First-principles data

Within PET-MAD-S 1.6 (machine-learned potential), Zr2C (dizirconium carbide) (P-3m1) is found to have a V/N of 17.9 A^3/atom.
Bi2SnZr6 (P31m) was studied in r2SCAN, where its unit-cell parameter a equals 7.764 angstrom and its cell parameter along the c axis equals 4.088 angstrom.
Within r2SCAN+rVV10, ZnAgYLa (F-43m) is found to have a N(E) within ~0.4 eV of EF of 0.895 states/eV per atom.
Within PET-OMat-S (machine-learned potential), the Sn_Pt (q = 0) defect (site 3 of 4) in BiSn2Pt9 (P4/mmm) (24-atom host supercell, chemical potentials taken from the elemental phases) is found to have a formation enthalpy of 1.49 eV.
The Rb_Cs defect in HgPdCs2Cl6 (I4/mmm) (site fraction 1/6) was studied in HSE06, where its calculated largest spacing between adjacent energy levels near the Fermi level equals 2.398 eV and its calculated occupied-unoccupied gap equals 2.398 eV.
Within PBEsol, Al2Ti6O (P-3m1) is found to have a V/N of 14.7 A^3/atom.
Within r2SCAN, the (1 0 0) facet of MnW2Ti (P4/nmm) (4.3-Å-thick slab) (remark: doubtful) is found to have a WF of 4.53 eV.
Within HSE06, the Sn_Zn defect in wurtzite zinc telluride (site fraction 1/18) is found to have a substitution energy E_sub of 1.94 eV.
The (1 0 0) facet of AuCs3Ge4 (Pmmn) (7.1-Å-thick slab) was studied in r2SCAN+D3(BJ), where its VBM depth below vacuum equals 2.33 eV.
Within PET-MAD-S 1.6+D3(BJ) (machine-learned potential), the Bi_Sb defect in SrBa2Sb2 (P-3m1) (site fraction 1/12) is found to have a substitution energy E_sub of 0.35 eV.
Within r2SCAN, the Ni_Cu defect in AlGaCu4TiSc (P4/mmm) (site fraction 1/16) is found to have a N(E) within ~0.4 eV of EF of 0.318 states/eV per atom.
The (1 1 0) facet of Al4Ni3Ru2Ti (P4mm) (4.2-Å-thick slab) was studied in HSE12s, where its WF equals 4.61 eV.
The v_Au (q = 0) defect in AuK2Br4 (P4/mmm) (28-atom host supercell, chemical potentials taken from the elemental phases) was studied in vdW-DF3-opt2 (remark: doubtful: it includes the strain energy of another functional's geometry), where its formation enthalpy equals 0.43 eV.
The P_S defect (site 3 of 3) in a sheet of Pt2S3Se (site fraction 1/18) was studied in HSE06 (remark: doubtful: it includes the strain energy of another functional's geometry), where its substitution energy E_sub equals 1.31 eV.
Within LDA, Pt2YMg (Fm-3m) is found to have a calculated E_gap of 0.00 eV.
The v_Ge (q = 0) defect (site 3 of 3) in RhIr3La2Ge4 (P-4m2) (30-atom host supercell, chemical potentials taken from the elemental phases) was studied in HSE06 (remark: doubtful: it includes the strain energy of another functional's geometry), where its formation enthalpy equals 3.74 eV.